rhombohedral SnP₂S₆ [#146] was studied in r²SCAN+rVV10, where its total magnetic moment per atom equals 0.00 μB/atom.

Within DFT-PBEsol, B2 PdIn is found to have a total magnetic moment per atom of 0.00 μB/atom.

KAuBr3 [Pm-3m] was studied in DFT-r2SCAN, where its total magnetic moment per atom equals 0.00 μB/atom.

Within DFT-r2SCAN, tetragonal TiCu₂P [#141] is found to have a total magnetic moment per atom of 0.00 μB/atom.

Within DFT-r2SCAN, monoclinic Ba₂Ru₃O₈ [#12] is found to have a total magnetic moment per atom of 0.00 μB/atom.

Within DFT-r2SCAN, tetragonal AgAlSnS₄ [#82] is found to have a total magnetic moment per atom of 0.00 μB/atom.

triclinic Li₂₄CrNb₇O₂₈ [#1] was studied in DFT-r2SCAN (remark: the magnetic order is undecided), where its total magnetic moment per atom equals 0.05 μB/atom.

cubic Sr₂₄Sn₃SiO₃₂ [#221] was studied in r²SCANh, where its total magnetic moment per atom equals 0.00 μB/atom.

triclinic AgSb₂F₁₂ [#2] was studied in r²SCAN+rVV10 (remark: the magnetic order is undecided), where its total magnetic moment per atom equals 0.00 μB/atom.

Within r²SCAN+rVV10, monoclinic AgCdInS₃ [#9] is found to have a total magnetic moment per atom of 0.00 μB/atom.

hexagonal Zn₂GaO₂N [#186] was studied in DFT-r2SCAN, where its total magnetic moment per atom equals 0.00 μB/atom.

Ti2FeRu4RhB2 [P4/mbm] was studied in DFT-r2SCAN, where its total magnetic moment per atom equals 0.00 μB/atom. When it is measured, the saturation moment per atom is 0.06 μB.

rhombohedral NaAu₃₁S₁₆ [#166] was studied in B3LYP, where its total magnetic moment per atom equals 0.00 μB/atom.

monoclinic Zn₂₄PaV₁₅O₆₄ [#8] was studied in DFT-r2SCAN, where its total magnetic moment per atom equals 0.00 μB/atom.

Within DFT-r2SCAN, triclinic Ag₁₆Cd₇VSi₈O₃₂ [#1] (remark: the magnetic order is undecided) is found to have a total magnetic moment per atom of 0.03 μB/atom.

Within DFT-HSE06, rhombohedral MgCdBr₄ [#166] is found to have a total magnetic moment per atom of 0.00 μB/atom.

Within r²SCAN+rVV10, TiSCl [Pmmn] is found to have a total magnetic moment per atom of 0.33 μB/atom.

tetragonal TlBaAg₂Te₄ [#107] was studied in DFT-r2SCAN, where its total magnetic moment per atom equals 0.00 μB/atom.

Sr4Nb3O10 [I4/mmm] was studied in r²SCAN+rVV10, where its total magnetic moment per atom equals 0.00 μB/atom.

Within DFT-r2SCAN, TiVP [Pnma] is found to have a total magnetic moment per atom of 0.00 μB/atom.

orthorhombic FePd₅ [#65] was studied in DFT-r2SCAN, where its total magnetic moment per atom equals 0.88 μB/atom.

Within DFT-PBEsol, Ta44MnB90 [C2/m] (remark: the magnetic order is undecided) is found to have a total magnetic moment per atom of 0.02 μB/atom.

Within DFT-r2SCAN, orthorhombic ZrNb₂N₄ [#63] is found to have a total magnetic moment per atom of 0.00 μB/atom.

Within DFT-r2SCAN, trigonal SrMg₂O₃ [#164] is found to have a total magnetic moment per atom of 0.00 μB/atom.

NaHf2N3 [P-3m1] was studied in DFT-r2SCAN, where its total magnetic moment per atom equals 0.00 μB/atom.

tetragonal Ga₂GeTe [#122] was studied in DFT-PBEsol, where its total magnetic moment per atom equals 0.00 μB/atom.

rhombohedral GaGeSe [#166] was studied in r²SCANh, where its total magnetic moment per atom equals 0.00 μB/atom.

Within DFT-HSE06, triclinic La₈InGa₇O₂₄ [#2] is found to have a total magnetic moment per atom of 0.00 μB/atom.

fluorite-type LuH2 [Fm-3m] was studied in DFT-r2SCAN, where its total magnetic moment per atom equals 0.00 μB/atom.

Within DFT-r2SCAN, Ni3RhSi8 [Pm-3m] is found to have a total magnetic moment per atom of 0.00 μB/atom.

Within r²SCAN+rVV10, monoclinic Ge₂SiSe₆ [#15] is found to have a total magnetic moment per atom of 0.00 μB/atom.

Within r²SCAN+rVV10, ZnSc₂S₄ thiospinel is found to have a total magnetic moment per atom of 0.00 μB/atom.